r²SCAN with HSE06 band edges run on 3C-silicon carbide (space group #216), Cu incorporated on the C sublattice (remark: a further charge may be stable; a lower state may be missing; this method missed its lab check) finished: lowest stable charge = 0.00 e